Calculated properties

| Formula | Symmetry | Theory | Magnetic moment [μB/atom] |
|---|---|---|---|
| orthorhombic InSe | Pnnm, No. 58 | r²SCAN | 0.00 |
| trigonal GeSi5C6 | P31m, No. 157 | r2SCAN+rVV10 | 0.00 |